| Crystal | Symmetry | Functional | Result | experimental value |
|---|---|---|---|---|
| praseodymium cobaltate (PrCoO3) | #62 | r2SCAN+U | ρ 7.22 g/cm3; decomposition energy ΔEd (compound minus competing phases) -32 meV/atom | density = 7.575 g/cm³ (perovskite, from unit-cell volume) |
| LaTiAg6 | #156 | DFT-r2SCAN | highest magnetic moment on any atom 0.52 Bohr magnetons; saturation magnetic polarisation Js 0.00 T; absolute spin polarisation at the Fermi level 4 % | - |
| MgZr2SnO6 | #11 | r2SCAN+rVV10 | ρ 5.54 g/cm3; decomposition energy ΔEd (compound minus competing phases) 46 meV/atom; E_coh 6.57 eV atom⁻¹ | - |
| Mo3O5 | #12 | r2SCAN+U | ρ 5.99 g/cm3; decomposition energy ΔEd (compound minus competing phases) 138 meV/atom | - |
| Zn2TeSe | #160 | r2SCAN+rVV10 | formation enthalpy -0.65 eV atom⁻¹ | - |
| silicon(IV) oxide (SiO2) | #122 | an optimally tuned hybrid (PBE-based) | calculated energy difference ΔEg between the smallest direct and fundamental band gaps using the optimally tuned (OT) hybrid 0.06 eV; tuned short-range Fock exchange fraction α 39.8 %; quadratic spread of the Wannier function used to tune the functional 1.23 Å² | - |
| NaLiLu2(NO3)8 | #1 | derived from DFT (r2SCAN) | Eg (r2SCAN starting point of G0W0) 3.65 eV | - |
| SrAuSnF7 | #46 | r2SCAN+rVV10 | calculated E_gap 1.15 eV | - |